- amorphous InGaZnO4 with an amorphous SiO2 overlayer (model #2), Zn atom (bonded to 2 O at 1.91 to 1.93 Å and 1 N at 1.92 Å; bonded to the added N; 1.0 Å into the amorphous InGaZnO4 from the interface) at an O vacancy with 2 N in place of 2 O beside it (charge 0; 2.6 Å into the amorphous InGaZnO4 from the interface) in a stack: HSE06 hybrid DFT (remark: one small model of the interface; includes a wider rearrangement of the stack; atoms move off their sites) zinc partial atomic charge (IAO scheme, ground state) 1.49 e